crystal & case & theory & remark & result \\
\hline
InGaZnO$_4$ (amorphous) & In atom (bonded to 5 O; 3.79 Å from the defect) at an O vacancy holding two H (charge 0; as one H on metal and a hydroxyl; the missing O was bonded to 3 In; nearest metals In at 2.0 Å, In at 2.1 Å, In at 2.3 Å, Zn at 3.0 Å and Zn at 3.2 Å) & DFT-r2SCAN & not checked against measurements; a learned potential made the glass; it may ionize in a larger cell; includes a lasting rearrangement of the glass; with the core hole its sign may differ & initial-state contribution to the In 1s binding energy shift from the average over In atoms in the defect-free film 0.18 eV; defect-induced initial-state shift in the In 1s binding energy of the same atom 0.11 eV \\
α-quartz SiO$_2$ & substitutional vanadium on the Si site, charge 0, spin 1/2, about C2 symmetry, nucleus: Si with 4 O at 1.61 to 1.62 Å, 3.18 Å from the atom with the most spin, mean of 2 alike & DFT-HSE06 & - & Voronoi spin population of the atom 0.003 electrons; l = 1 component of the spin population in the atom's PAW sphere 0.001 electrons; d-projected spin magnetization within the atom's PAW sphere 0.001 electrons \\
the reaction Ru(PhEt)(chd)* → Ru(chd)* + PhEt* on Ru(10-15) & PhEt: ethylbenzene, chd: 1,3-cyclohexadiene & optB88-vdW//rev-vdW-DF2 & this method puts whole depositions too far uphill; a bond is so stretched that an adsorbate may be little more than its pieces & reaction energy for separately adsorbed reactants and products -0.58 eV \\
monoclinic HfO$_2$ & point defect P$_{\mathrm{Hf}}$, charge 0, spin 1/2, about C1 symmetry, nucleus: O with 3 Hf at 2.06 to 2.16 Å, 2.76 Å from the atom with the most spin & PBEsol on HSE06 geometries & this charge is never the stable one & ¹⁷O Fermi contact term -12.5 MHz; ¹⁷O axial hyperfine parameter b with A∥ = a + 2b -4.28 MHz; e²qQ/h for ¹⁷O -1.02 MHz; Voronoi spin population of the atom 0.034 electrons \\